Ir/Cu(100) (single adatom, 3% biaxial compression); r²SCAN+rVV10 (remark: not checked against measurements); minimum activation energy for surface diffusion by hopping 1.009 eV; Ea (exchange mechanism, adatom with surface atom) 0.846 eV
isolated Cu adatom on 2 ML of pseudomorphic Nb on W(110); PBEsol (remark: not checked against measurements; the added element's arrangement is assumed); minimum activation energy for surface diffusion by hopping 0.274 eV
isolated Cu atom on Cl–Si(111) with one Cl bonded to every outermost Si atom; r²SCAN+rVV10 (remark: this method missed its lab check on barriers; may depend on the cell and k-mesh); minimum activation energy for surface diffusion by hopping 0.068 eV
lone Ti ad-atom on Pt(111); PBEsol (remark: the same calculation in r2SCAN+rVV10 missed its lab check on barriers); minimum activation energy for surface diffusion by hopping 0.263 eV
single Mo adatom on a pseudomorphic Nb overlayer two atomic layers thick on Mo(110); PBEsol (remark: not checked against measurements; the added element's arrangement is assumed); minimum activation energy for surface diffusion by hopping 0.297 eV
individual F adatom on monolayer graphene; PBEsol (remark: the same calculation in r2SCAN+rVV10 missed its lab check on barriers); minimum activation energy for surface diffusion by hopping 0.403 eV
a single Ru adatom on Ru(0001) with Pt in a quarter of its top layer; r²SCAN+rVV10 (remark: not checked against measurements; the added element's arrangement is assumed); minimum activation energy for surface diffusion by hopping 0.849 eV
single Ru adatom on the Ta(110) surface alloy with 25 at.% Cr in the outermost layer; PBEsol (remark: not checked against measurements; the added element's arrangement is assumed); minimum activation energy for surface diffusion by hopping 1.312 eV; Ea (exchange mechanism, adatom with surface atom) 0.626 eV
one adsorbed Rh atom on the bare (110) surface of GaAs; HSE06//r²SCAN+rVV10 (remark: the same calculation in r2SCAN+rVV10 missed its lab check on barriers; it lies within the top layers, so is no ordinary adatom); minimum activation energy for surface diffusion by hopping 0.776 eV; Ea for hopping along the second-fastest diffusion direction 1.538 eV
a single Ru adatom on TiN(111), with a full layer of F in the places of the next N; rev-vdW-DF2 (remark: the same calculation in r2SCAN+rVV10 missed its lab check on barriers; an idealized termination); minimum activation energy for surface diffusion by hopping 1.093 eV
a single Mn adatom on bare β-Mo2N(001); RPBE (remark: the same calculation in r2SCAN+rVV10 missed its lab check on barriers); minimum activation energy for surface diffusion by hopping 0.461 eV
lone C ad-atom on Pd(111); RPBE (remark: the same calculation in r2SCAN+rVV10 missed its lab check on barriers; the program warned about an electronic state; the slab's magnetism may be an artefact); minimum activation energy for surface diffusion by hopping 0.601 eV